DFT results

A neutral copper monovacancy in Li-Y-Cu compound LiYCu4 (F-43m) (24-atom simulation cell) was studied in DFT-PBEsol, where its average outward relaxation of the first-neighbor shell around the defect equals 0.022 Å and its maximum change in position of a host atom equals 0.064 Å. Within DFT-PBE, a neutral hafnium monovacancy (site 2 of 3) in Hf3ZrCN3 (R3m) (32-atom simulation cell) is found to have an average outward relaxation of the first-neighbor shell around the defect of 0.105 Å and a maximum change in position of a host atom of 0.111 Å. A neutral zinc antisite on the cadmium site (site 1 of 3) in ZnCd3S4 (zinc cadmium sulfide) (Cm) (32-atom simulation cell) was studied in DFT (r2SCAN), where its average outward relaxation of the first-neighbor shell around the defect equals -0.155 Å and its maximum change in position of a host atom equals 0.190 Å. Within DFT-PBE, a neutral magnesium antisite on the lithium site in LiMgVO4 (lithium magnesium vanadium oxide) (Cmcm) (28-atom simulation cell) is found to have an average outward relaxation of the first-neighbor shell around the defect of -0.033 Å and a maximum change in position of a host atom of 0.117 Å. Within DFT (r2SCAN), a neutral sulfur monovacancy (6-fold site) in Nb3S4 (niobium sulfide) (P63/m) (28-atom simulation cell) is found to have an average outward relaxation of the first-neighbor shell around the defect of 0.014 Å and a maximum change in position of a host atom of 0.066 Å. Within DFT-PBE, a neutral germanium antisite on the indium site in In6PtGe2O9 (Fm-3m) (36-atom simulation cell) is found to have an average outward relaxation of the first-neighbor shell around the defect of -0.074 Å and a maximum change in position of a host atom of 0.312 Å. A neutral sulfur antisite on the tungsten site in WMoSSe3 (P3m1) (24-atom simulation cell) was studied in r2SCAN+D3(BJ), where its average outward relaxation of the first-neighbor shell around the defect equals 0.039 Å and its maximum change in position of a host atom equals 0.185 Å. Within DFT-PBEsol, a neutral lithium monovacancy (6-fold site) in Li2ZrWO6 (lithium zirconium tungsten oxide) (R3) (40-atom simulation cell) is found to have an average outward relaxation of the first-neighbor shell around the defect of 0.119 Å and a maximum change in position of a host atom of 0.139 Å. Within DFT-PBEsol, a neutral zirconium monovacancy in ZrNb2CN2 (I4/mmm) (30-atom simulation cell) is found to have an average outward relaxation of the first-neighbor shell around the defect of -0.012 Å and a maximum change in position of a host atom of 0.085 Å. A neutral Cd vacancy (next to 1 S and 3 Se) in Cd2SSe (R3m) (28-atom cell) was studied in DFT-PBEsol, where its average outward relaxation of the first-neighbor shell around the defect equals -0.256 Å and its maximum change in position of a host atom equals 0.306 Å. Within rVV10, a neutral Sn vacancy in VSnTe4 (P2/m) (24-atom cell) is found to have an average outward relaxation of the first-neighbor shell around the defect of -0.271 Å and a maximum change in position of a host atom of 0.610 Å. Within DFT-PBEsol, a neutral aluminum antisite on the indium site (next to 1 As and 3 P) in In2Al2P3As (Pm) (32-atom simulation cell) is found to have an average outward relaxation of the first-neighbor shell around the defect of -0.135 Å and a maximum change in position of a host atom of 0.141 Å. A neutral gallium antisite on the nitrogen site (site 1 of 6) in InGa2N3 (indium gallium nitride) (P3m1) (36-atom simulation cell) was studied in DFT-PBEsol, where its average outward relaxation of the first-neighbor shell around the defect equals 0.351 Å and its maximum change in position of a host atom equals 0.363 Å. A neutral Sn-on-Si antisite (site 1 of 2) in SnSi4Ge5 (I-4m2) (30-atom cell) was studied in DFT-PBEsol, where its average outward relaxation of the first-neighbor shell around the defect equals 0.174 Å and its maximum change in position of a host atom equals 0.196 Å. Within DFT (r2SCAN), a neutral gallium monovacancy in α-gallium oxide (40-atom simulation cell) is found to have an average outward relaxation of the first-neighbor shell around the defect of 0.164 Å and a maximum change in position of a host atom of 0.303 Å. Within DFT-PBEsol, a neutral selenium monovacancy in tetragonal thallium indium diselenide (32-atom simulation cell) is found to have an average outward relaxation of the first-neighbor shell around the defect of -0.235 Å and a maximum change in position of a host atom of 0.279 Å. Within DFT (r2SCAN), a neutral magnesium monovacancy (next to 3 S and 1 Se) in Mg2SSe (R3m) (32-atom simulation cell) is found to have an average outward relaxation of the first-neighbor shell around the defect of 0.209 Å and a maximum change in position of a host atom of 0.370 Å. A neutral As-on-Al antisite in Al4AsP3 (P-43m) (32-atom cell) was studied in DFT-PBE, where its average outward relaxation of the first-neighbor shell around the defect equals 0.137 Å and its maximum change in position of a host atom equals 0.159 Å. Within DFT-PBEsol, a neutral silicon antisite on the germanium site (site 4 of 6) in SiGe (Cm) (36-atom simulation cell) is found to have an average outward relaxation of the first-neighbor shell around the defect of -0.040 Å and a maximum change in position of a host atom of 0.041 Å. A neutral N vacancy (next to 3 Al and 3 Ga) in Sc2GaAlN4 (R3m) (32-atom cell) was studied in DFT-PBE, where its average outward relaxation of the first-neighbor shell around the defect equals 0.060 Å and its maximum change in position of a host atom equals 0.206 Å. Within DFT-PBEsol, a neutral Te-on-S antisite in SnPb3SSe2Te (Pmmm) (32-atom cell) is found to have an average outward relaxation of the first-neighbor shell around the defect of 0.122 Å and a maximum change in position of a host atom of 0.126 Å. Within DFT-PBEsol, a neutral boron monovacancy in AlBP2 (P-4m2) (32-atom simulation cell) is found to have an average outward relaxation of the first-neighbor shell around the defect of 0.012 Å and a maximum change in position of a host atom of 0.144 Å. Within DFT-PBEsol, a neutral magnesium monovacancy in ilmenite magnesium metastannate (40-atom simulation cell) is found to have an average outward relaxation of the first-neighbor shell around the defect of 0.134 Å and a maximum change in position of a host atom of 0.200 Å. A neutral O vacancy (site 2 of 2) in Sc2GaAlO6 (R3) (40-atom cell) was studied in DFT (r2SCAN), where its average outward relaxation of the first-neighbor shell around the defect equals -0.064 Å and its maximum change in position of a host atom equals 0.543 Å.